Calculated properties

With r²SCAN, we obtain for Ti4GaC2Bi2 (P63/mmc, no. 194) a net magnetic moment of 0.0 μB per atom.